Calculated properties

formula	system	method	remark	final-state component of the Al 2p3/2 CLS (referenced to the substrate line) [eV]
(0001) surface of AlN with three fluorine atoms for every four outermost aluminum atoms	surface Al atom (bonded to 3 N and F; 1.8 Å below the adsorbate-free surface's top heavy atom) beside intact adsorbed EtSH, coverage 1.00 per nm²	r²SCAN ΔSCF on r²SCAN+rVV10 geometries	its lab check passed, but had no case like this; the slab has an unscreened polarization field; a bond of the surface opens	0.29